First-principles data

With DD-r2SCAN, we obtain for Si on C's site next to interstitial O in 4H-SiC (space group P63mc) (on the hexagonal site of C, net spin 0 μB at charge +2 and 1 μB at charge +1, in a metastable form at charge +1) (remark: one charge is never the lowest (negative U); such barriers missed their lab check, and real ones can be far lower) a classical capture barrier from the configuration-coordinate curves (hole capture at charge +1) of 0.15 eV and a Marcus capture barrier (hole capture at charge +1) of 0.09 eV.

With HSE06 hybrid DFT, we obtain for Na on Ga's site in beta-Ga2O3 (space group C2/m) (on the Ga site with 6 O neighbours at a mean 2.00 Å, net spin 2 μB at charge +2 and 1 μB at charge +1) (remark: the host also self-traps holes; such barriers missed their lab check, and real ones can be far lower) a classical capture barrier from the configuration-coordinate curves (hole capture at charge +1) of 0.06 eV and a Marcus capture barrier (hole capture at charge +1) of 0.07 eV.

With r2SCAN meta-GGA, we obtain for scandium on the zirconium site in m-zirconia (total magnetic moment 1 μB for q = 0 and 0 μB for q = -1) (remark: the same atoms are lower as another defect; depends on the cell's size; the host also self-traps holes; from an extrapolated curve; such barriers missed their lab check, and real ones can be far lower) a classical capture barrier from the configuration-coordinate curves (hole capture at charge -1) of 0.04 eV and a Marcus capture barrier (hole capture at charge -1) of 0.04 eV.

With DD-r2SCAN, we obtain for a vacancy on the oxygen sublattice in θ-alumina (space group C2/m, monoclinic) (O site with 3 Al ligands, mean bond length 1.83 Å, net spin moment 1 μB when the charge is +1 and 0 μB when it is 0, metastable geometry at charge 0) (remark: one charge is never the lowest (negative U); such barriers missed their lab check, and real ones can be far lower) a classical capture barrier from the configuration-coordinate curves (electron capture at charge +1) of 1.13 eV, a Marcus capture barrier (electron capture at charge +1) of 0.83 eV, a classical capture barrier from the configuration-coordinate curves (hole capture at charge 0) of 1.37 eV and a Marcus capture barrier (hole capture at charge 0) of 1.37 eV.

With DD-r2SCAN, we obtain for Pd on Ti's site in rutile TiO2 (space group P42/mnm) (net spin 0 μB at charge 0 and 1 μB at charge -1) (remark: depends on the cell's size; from an extrapolated curve; such barriers missed their lab check, and real ones can be far lower) a classical capture barrier from the configuration-coordinate curves (electron capture at charge 0) of 0.17 eV.

With HSE06 hybrid DFT, we obtain for antisite nitrogen on the boron sublattice in zincblende boron nitride (N↑ − N↓ equivalent to 1 μB at q = -1 and 0 μB at q = -2, higher-lying local minimum at q = -2) (remark: such barriers missed their lab check, and real ones can be far lower) a classical capture barrier from the configuration-coordinate curves (electron capture at charge -1) of 0.07 eV and a Marcus capture barrier (electron capture at charge -1) of 0.06 eV.

With HISS, we obtain for carbon on the oxygen site in hexagonal lanthanum oxide (space group P-3m1, trigonal) (N↑ − N↓ equivalent to 1 μB at q = +5 and 0 μB at q = +4, higher-lying local minimum at q = +4) (remark: one charge is never the lowest (negative U); an unsure charge correction; such barriers missed their lab check, and real ones can be far lower) a classical capture barrier from the configuration-coordinate curves (electron capture at charge +5) of 0.49 eV and a Marcus capture barrier (electron capture at charge +5) of 0.21 eV.

With HSE06 hybrid DFT, we obtain for the hydrogen-yttrium pair (H_i–Y_Zr) in ordered Hf0.5Zr0.5O2 (space group Pc, monoclinic) (N↑ − N↓ equivalent to 1 μB at q = -1 and 0 μB at q = -2, higher-lying local minimum at q = -1) (remark: one charge is never the lowest (negative U); from an extrapolated curve; such barriers missed their lab check, and real ones can be far lower) a classical capture barrier from the configuration-coordinate curves (electron capture at charge -1) of 0.04 eV.

Calculations on W on Hf's site next to a vacancy of O in monoclinic HfO2 (space group P21/c) (on the O site with 3 Hf neighbours at a mean 2.08 Å, net spin 1 μB at charge +3 and 2 μB at charge +2) with HISS (remark: the spin is unsure; the pair isn't bound at some charges; from an extrapolated curve; such barriers missed their lab check, and real ones can be far lower) yield a classical capture barrier from the configuration-coordinate curves (electron capture at charge +3) of 1.09 eV.

Calculations on tantalum on the gallium site in zincblende gallium arsenide (space group F-43m, cubic) (total magnetic moment 0 μB for q = +2 and 1 μB for q = +1) with DD-r2SCAN (remark: such barriers missed their lab check, and real ones can be far lower) yield a classical capture barrier from the configuration-coordinate curves (hole capture at charge +1) of 0.01 eV and a Marcus capture barrier (hole capture at charge +1) of 0.00 eV.

Calculations on the carbon-arsenic pair (C_Ge–As_Ge) in diamond-cubic germanium (total magnetic moment 0 μB for q = +1 and 1 μB for q = 0) with HISS (remark: a lower electronic state was found; the pair isn't bound at some charges; one vibration describes it poorly; such barriers missed their lab check, and real ones can be far lower) yield a classical capture barrier from the configuration-coordinate curves (hole capture at charge 0) of 0.11 eV.

With HISS, we obtain for phosphorus on the sulfur site in zincblende zinc sulfide (space group F-43m, cubic) (total magnetic moment 1 μB for q = +2 and 0 μB for q = +1) (remark: one charge is never the lowest (negative U); the carrier changes its orbital on the way; such barriers missed their lab check, and real ones can be far lower) a classical capture barrier from the configuration-coordinate curves (hole capture at charge +1) of 0.06 eV and a Marcus capture barrier (hole capture at charge +1) of 0.07 eV.

With HISS, we obtain for Mg on Zn's site next to a vacancy of O in wurtzite ZnO (space group P63mc) (net spin 0 μB at charge +2 and 1 μB at charge +1) (remark: one charge is never the lowest (negative U); the pair isn't bound at some charges; from an extrapolated curve; such barriers missed their lab check, and real ones can be far lower) a classical capture barrier from the configuration-coordinate curves (electron capture at charge +2) of 0.04 eV, a Marcus capture barrier (electron capture at charge +2) of 0.05 eV and a Marcus capture barrier (hole capture at charge +1) of 0.36 eV.

With r2SCAN meta-GGA, we obtain for gold on the germanium site in rutile germanium dioxide (space group P42/mnm, tetragonal) (N↑ − N↓ equivalent to 0 μB at q = +1 and 1 μB at q = 0, higher-lying local minimum at q = 0) (remark: the carrier changes its orbital on the way; from an extrapolated curve; such barriers missed their lab check, and real ones can be far lower) a classical capture barrier from the configuration-coordinate curves (electron capture at charge +1) of 0.01 eV.

With HISS, we obtain for nitrogen on the oxygen site in zircon-type ZrSiO4 (N↑ − N↓ equivalent to 0 μB at q = +5 and 1 μB at q = +4, higher-lying local minimum at q = +4) (remark: it has rearranged away from the named sites; the same atoms are lower as another defect; an unsure charge correction; one vibration describes it poorly; such barriers missed their lab check, and real ones can be far lower) a classical capture barrier from the configuration-coordinate curves (hole capture at charge +4) of 0.91 eV.